| crystal | case | functional | remark | thermochemical threshold energy at 0 K [eV] |
|---|---|---|---|---|
| dissociative electron capture by gaseous GeHBr to give GeH + Br⁻ | - | B2GP-PLYP-D3(BJ)//ωB97X-D3(BJ) | not checked against measurements | 0.22 |
| dissociative electron capture by gaseous AlF(NH2)2 to give Al(NH2)2 + F⁻ | - | ωB97M-V//ωB97X-D3(BJ) | not checked against measurements | 3.62 |
| dissociative electron capture by gaseous YH3 to give YH2 + H⁻ | - | B2GP-PLYP-D3(BJ)//ωB97X-D3(BJ) | not checked against measurements | 2.45 |
| gas-phase dissociative ionization e⁻ + AlMe2(dmp) → AlMe(dmp) + CH3⁺ + 2 e⁻ | dmp: 3-dimethylaminopropyl | r2SCAN-D4//ωB97X-D3(BJ) | not checked against measurements | 13.51 |